Simulation summary

r2SCAN gives Co migration by the interstitial mechanism in NbSi2 in P6222 a magnetic moment of Co at the transition state of 1.03 μB, a V_rel (saddle point) of 14.3 Å^3, a shortest Co-Si interatomic distance at the saddle point of 2.09 Å and a shortest Co-Nb interatomic distance at the saddle point of 2.46 Å.